DFT results

Q: What does GFN1-xTB (tight binding) give for anatase TiO2 [I41/amd] (+1.2% biaxial strain in the (001) plane) (remark: doubtful)?
A: The mh* (harmonic average over directions) is 1.282 mₑ.
Experimentally, unstrained TiO2 (anatase, I41/amd) has a hole mass of 0.8 m_e (298 K).

Task: estimate the DFT (PBE) result for Ga₂AlAs₃ [#8] (uniaxial [100] strain of -1%).
Answer: mh* (harmonic average over directions) 0.094 mₑ, strain energy 0.789 meV per atom and applied uniaxial stress (σ > 0 for tension) -1.040 GPa

Q: What does GFN1-xTB (tight binding) give for GeC₅ [#156]?
A: The mh* (harmonic average over directions) is 0.789 mₑ.

Q: What does mBJ give for MgLaAlO₄ [#107] (remark: doubtful)?
A: The mh* (harmonic average over directions) is 2.268 mₑ.

Task: estimate the PBE+D3(BJ) result for AuBr (gold(I) bromide) [#138] (uniaxial [100] strain of -1.5%) (remark: doubtful).
Answer: mh* (harmonic average over directions) 0.707 mₑ

Task: estimate the DFT (PBE) result for In₂GaAl₄P₇ [#44] (under biaxial strain of +1% in the (001) plane).
Answer: mh* (harmonic average over directions) 0.383 mₑ, strain energy 1.524 meV per atom and average in-plane stress (σxx + σyy)/2 (tensile > 0) 1.109 GPa

Task: estimate the DFT (PBE) result for SnSi₃S₈ [#5] (+3.6% shear deformation between [010] and [001]) (remark: doubtful).
Answer: mh* (harmonic average over directions) 1.000 mₑ

Q: What does DFT (r2SCAN) give for Pb₆MgSe₇ [#166]?
A: The mh* (harmonic average over directions) is 0.135 mₑ.